First-principles data

Calculations on layered hexagonal (held flat) Zn0.67Mg0.33O with Sn on 4.17% of the cation sites and compensating vacancies on 4.17% of the cation sites (stress-free, one quasi-random Zn28Mg16Sn2O48 cell) with r2SCAN+rVV10 yield a volume per cation site of 22.45 Å³ and a c/a ratio of 1.264.